Randomly placed Ta vacancies in tantalum trialuminide (I4/mmm, tetragonal) (D0₂₂ structure, 6.2 defects per 100 lattice sites, i.e. 25% of the Ta sublattice) was studied in DFT-PBEsol, where its DOS at EF equals 0.27 states/(eV atom).